First-principles data

r2SCAN+D3(BJ) run on Nb2Mo3S7Se3 in Cm, sheet, 2 layers finished: density of states within about 0.2 eV of the Fermi energy = 0.252 states/eV per atom
r2SCAN+D3(BJ)-ATM run on Mg3Au2In(101) in P4/mmm, 6.3 Å thick film finished: density of states within about 0.2 eV of the Fermi energy = 0.430 states/eV per atom
WC run on Ru2RhCoAl4(11-20) in R3m, 10.4 Å thick film finished: density of states within about 0.2 eV of the Fermi energy = 0.688 states/eV per atom
PBEsol run on Ta3In, (110) surface slab, thickness ≈ 7 Å finished: density of states within about 0.2 eV of the Fermi energy = 0.965 states/eV per atom
r2SCAN run on Ni2CuSb, (110) surface slab, approximately 10 Å thick, with Zn on the outermost Cu sites finished: density of states within about 0.2 eV of the Fermi energy = 0.554 states/eV per atom
PBEsol run on Ti2Ag in I4/mmm, (100) surface, 4.4 Å film finished: density of states within about 0.2 eV of the Fermi energy = 1.805 states/eV per atom
HSE06 run on TaRh2Ga(110) in P4/mmm, 4.1 Å thick film finished: density of states within about 0.2 eV of the Fermi energy = 0.567 states/eV per atom
SOGGA run on RhPtCu2 in R3m finished: density of states within about 0.2 eV of the Fermi energy = 1.171 states/eV per atom, average vF = 2.769 10⁵ m/s